DFT results

crystal & space group & theory & result \\
\hline
CuScAs2O7 & C2 & r²SCAN & mean atoms-in-molecules (AIM) charge on Cu 0.83 e; mean atoms-in-molecules (AIM) charge on Sc 2.18 e; mean atoms-in-molecules (AIM) charge on As 2.85 e; mean atoms-in-molecules (AIM) charge on O -1.25 e \\
PaSeBr$_2$ & P2$_1$/m & r2SCAN+rVV10 & mean atoms-in-molecules (AIM) charge on Pa 2.21 e; mean atoms-in-molecules (AIM) charge on Se -1.03 e; mean atoms-in-molecules (AIM) charge on Br -0.59 e \\